H_i in the interfacial region of HfO<sub>2</sub> on Ge(001), 0.1 Å into the Ge from interface 2, the lower (001) face of Ge against HfO2, bonded to 1 O at charge +1, bonded to 1 O at charge -1 | TASK (remark: one site in one model; one charge is only metastable; includes a wider rearrangement of the stack; the H stays a proton, with its electrons on the stack's own atoms; its depth differs with its charge; the same calculation in HSE06 missed its lab check) | (+1/0) charge transition level above the Ge VBM 2.74 eV | (+1/-1) charge transition level above the Ge VBM 1.59 eV
V_O defect in the interface region of GeO<sub>2</sub> on Ge(001), 0.4 Å into the amorphous GeO2 from interface 1, at a site bonded to 2 Ge | TASK (remark: one site in one model; one charge is only metastable; not converged with the cell's size; the same calculation in HSE06 missed its lab check) | (+2/+1) charge transition level above the Ge VBM -0.45 eV | (+2/0) charge transition level above the Ge VBM -0.55 eV